Computed values

At the r2SCAN+rVV10 level, Th(HPO3)2 (space group P-3m1) shows a nearest-neighbour H–P distance of 1.40 Å, a nearest-neighbour P–O distance of 1.53 Å and a nearest-neighbour Th–O distance of 2.30 Å.
According to r2SCAN+rVV10, In3SbTe2 (space group Immm) has a nearest-neighbour In–Sb distance of 3.00 Å and a nearest-neighbour In–Te distance of 3.05 Å.
According to DFT-r2SCAN, HfCrP (space group Pnma) has a nearest-neighbour Cr–P distance of 2.43 Å and a nearest-neighbour Hf–P distance of 2.65 Å.
According to r2SCAN+rVV10, MoTe2 (space group Cmce) has a nearest-neighbour Mo–Te distance of 2.72 Å.